First-principles data

Within PBE0-D3(BJ), gaseous [Zn(Me-amd)2]2 (Me-amd: N,N'-dimethylacetamidinato) is found to have a shortest Zn-N distance (centre to ligand) of 1.969 Å, a longest Zn-N distance (centre to ligand) of 2.079 Å, an intrinsic atomic orbital charge on the central Zn of 1.42 e, a Bader charge on the central Zn of 1.20 e and a distance between the two central atoms of 2.903 Å.